Calculated properties

DFT (PBEsol) predicts that Cs2Pb2Cl3Br3 [P4mm, tetragonal] has an enthalpy of formation of -1.46 eV per atom. PBE+D3(BJ) predicts that BiSb3SeTe5 [Cm, monoclinic] has an enthalpy of formation of -0.17 eV per atom. MACE-MPA-0 (machine-learned potential) gives CaRu2TiO6 [R32, rhombohedral] an enthalpy of formation of -1.83 eV per atom. DFT (PBEsol) gives Nb3WO8 [P2/m, monoclinic] an enthalpy of formation of -2.46 eV per atom. PBE+U gives LaNd3Mn4O12 [Pm, monoclinic] an enthalpy of formation of -2.98 eV per atom. r2SCAN meta-GGA predicts that Pb4SSe2Te [P3m1, trigonal] has an enthalpy of formation of -0.49 eV per atom. DFT-LDA gives HgIn2Te4 [Aem2, orthorhombic] (remark: doubtful: it includes the strain energy of another functional's geometry) an enthalpy of formation of -0.23 eV per atom. MACE-MPA-0 (machine-learned potential) predicts that CePdGa6 [P4/mmm] has an enthalpy of formation of -0.49 eV per atom. DFT (PBE) gives PbSnCl4 [R-3m, rhombohedral] an enthalpy of formation of -1.11 eV per atom. MACE-MPA-0 (machine-learned potential) gives Al4Sb3As [P-43m, cubic] an enthalpy of formation of -0.22 eV per atom. optB88-vdW predicts that CrAs [P63/mmc, hexagonal] (remark: doubtful: it includes the strain energy of another functional's geometry) has an enthalpy of formation of -0.14 eV per atom. DFT (PBEsol) gives CsCl-type TiRh an enthalpy of formation of -0.72 eV per atom. Measurements on TiRh (phase not stated) find a formation enthalpy of -143 kJ/mol (calorimetry at 1400 K, high-temperature mixing calorimetry). DFT (PBEsol) predicts that SbGaAs2 [R3m, rhombohedral] has an enthalpy of formation of 0.06 eV per atom. r2SCAN meta-GGA predicts that Ta2Cl [C2/m, monoclinic] has an enthalpy of formation of -0.12 eV per atom. DFT (PBE) gives YGa3N4 [Cmmm, orthorhombic] an enthalpy of formation of -0.31 eV per atom. r2SCAN+D3(BJ) predicts that MoWSe4 [P-3m1, trigonal] has an enthalpy of formation of -0.68 eV per atom.